DFT results

crystal  symmetry  case  theory  remark  energy of formation [eV]
intermetallic PtPd4Cu3  Pmma  neutral Pt_Cu defect (site 1 of 3), 32-atom supercell, elemental reference states  PET-MAD-S 1.6 (machine-learned potential)  -  -0.02
CoAsO4  Pnc2  neutral V_Co defect, 48-atom supercell, elemental reference states  HSE06  -  8.30
intermetallic TiPd12Sn3  P4/mmm  neutral Pd_Sn defect (site 2 of 2), 32-atom supercell, elemental reference states  PBEsol  -  2.09
Sr2YRh4Sb3  P-4m2  neutral Rh vacancy (site 3 of 3), 30-atom cell, from the pure elements  HSE06  doubtful: it includes the strain energy of another functional's geometry  1.28
zirconium iron phosphide (ZrFe6P4)  P-6m2  neutral Fe_P defect (9-fold site), 33-atom supercell, elemental reference states  r2SCAN  -  4.38
AuCu3Sn2Bi2  P3m1  neutral Sn-on-Au antisite, 32-atom cell, from the pure elements  r2SCAN+rVV10  doubtful: it includes the strain energy of another functional's geometry  0.86
Sn3Ge5Se5Te3  Pm  neutral V_Ge defect (site 1 of 5), 32-atom supercell, elemental reference states  rVV10  doubtful: the cells may differ in a second way, such as a distortion that only some of them made, so their differences needn't come from the stated change  1.02
intermetallic Sc5Ir6Sn  C2/m  neutral B_i defect, 24-atom supercell, elemental reference states  HSE06  doubtful: it includes the strain energy of another functional's geometry  2.04
indium aluminum antimonide (In7AlSb8)  Amm2  neutral Al_Sb defect (site 4 of 4), 32-atom supercell, elemental reference states  PBEsol  -  1.76
Ti3Ir2NiInAl2  Amm2  neutral Ni_Ir defect, 27-atom supercell, elemental reference states  SevenNet-l3i5 (machine-learned potential)  -  0.78
intermetallic Ag2Cu  P4/mmm  neutral V_Cu defect, silver-rich, 24 atoms/cell  MACE-MPA-0 (machine-learned potential)  -  0.65
Sc2Br2Cl  C2/m  neutral Li_i defect, 30-atom supercell, elemental reference states  rVV10  -  -0.46
Bi2Sb4Se3Te6  P3m1  neutral V_Te defect (site 1 of 6), 45-atom supercell, elemental reference states  r2SCAN+D3(BJ)  -  1.71
scandium iridium indium oxide (Sc2IrInO8)  Cmmm  neutral Ir_Sc defect, 24-atom supercell, elemental reference states  PET-OMat-S (machine-learned potential)  -  6.07
Ga5AlAs5Sb  Pm  neutral Al-on-Ga antisite (site 1 of 5), 24-atom cell, from the pure elements  SevenNet-0 (machine-learned potential)  -  -0.29
intermetallic W5Mo3  P4/mmm  neutral V_W defect (site 1 of 3), molybdenum-rich, 32 atoms/cell  optB88-vdW  doubtful: it includes the strain energy of another functional's geometry  2.78
Ti2Al  I4/mmm  neutral Al vacancy, 27-atom cell, Ti-rich  r2SCAN  -  1.14
tin silicide (SnSi15)  P3m1  neutral V_Si defect (site 2 of 15), tin-rich, 64 atoms/cell  PBEsol  -  0.61
intermetallic Ti3MoAl2  P-3m1  neutral Mo_Al defect, 54-atom supercell, elemental reference states  HSE06  doubtful: it includes the strain energy of another functional's geometry  0.51
MgZnS2  I-42d  neutral Mg-on-Zn antisite, 32-atom cell, from the pure elements  r2SCAN  -  -1.31
zirconium tantalum iridium silicide (ZrTa3Ir4Si4)  Pm  neutral V_Ir defect (site 3 of 4), 24-atom supercell, elemental reference states  HSE06  doubtful: it includes the strain energy of another functional's geometry  3.44
ZnAl4O7  C2/c  neutral O vacancy (site 1 of 4), 48-atom cell, from the pure elements  PBEsol  -  6.38
Rb2Po3  Cc  neutral V_Rb defect (site 2 of 2), rubidium-rich, 30 atoms/cell  r2SCAN  -  2.77
intermetallic Pd6CuIn5  C2/m  neutral V_In defect (site 1 of 3), 24-atom supercell, elemental reference states  PBEsol  doubtful  1.86
Ga2Al3Sb5  I-4m2  neutral Sb interstitial, 30-atom cell, from the pure elements  LDA  doubtful: it includes the strain energy of another functional's geometry  3.08
HfTi4NbN6  P4mm  neutral Ti-on-Nb antisite, 48-atom cell, from the pure elements  TM  doubtful: it includes the strain energy of another functional's geometry  -1.49
Ga6NAs4Sb  Cm  neutral V_As defect (site 4 of 4), 36-atom supercell, elemental reference states  LDA  doubtful: it includes the strain energy of another functional's geometry  2.48
intermetallic Sc4RuAg  P4/mmm  neutral V_Ag defect, 24-atom supercell, elemental reference states  r2SCAN+SOC  -  1.44
GeSiC  P-3m1  neutral Si-on-C antisite, 24-atom cell, from the pure elements  MACE-MPA-0 (machine-learned potential)  -  -0.55
tantalum niobium tungsten carbide (Ta2NbWC3)  R3m  neutral W_Ta defect (3-fold site), 28-atom supercell, elemental reference states  PET-OMAD-S (machine-learned potential)  -  0.80
WSSe  Pmma  neutral Se_i defect, 24-atom supercell, elemental reference states  rVV10  doubtful: the cells may differ in a second way, such as a distortion that only some of them made, so their differences needn't come from the stated change  3.00
titanium tin sulfide (TiSnS4)  P3m1  neutral V_Sn defect (site 2 of 2), 36-atom supercell, elemental reference states  rev-vdW-DF2  doubtful  5.47